Simulation summary

intermetallic TiMoCo2 (Cmmm, No. 65) by AM05 → volume 12 Å³/atom
manganese tin tantalum oxide (MnSnTa2O8) (C2/m, No. 12), spin-polarized, FM by GGA-PBEsol → largest spin moment on one atom 4.415 μB
SrSc2SnO6 (R32) by r2SCANh → calculated smallest direct gap 2.604 eV
Pb4S3Se, sheet by HSE → calculated smallest direct gap 1.422 eV